compound & functional & remark & solute segregation energy from the preferred site in bulk copper (negative for binding) [eV] \\
\hline
C diffusion along the Σ13 (431)[-111] symmetric tilt grain boundary in fcc Cu & DFT (PBEsol) & the same calculation in r2SCAN missed its lab check & -0.90 \\